Pb7S3Se4 [#12], S(Se) (q = 0) (site 2 of 2), 42-atom host supercell, chemical potentials taken from the elemental phases
functional: rSCAN
remark: doubtful: it includes the strain energy of another functional's geometry
formation energy E_f: 0.0 eV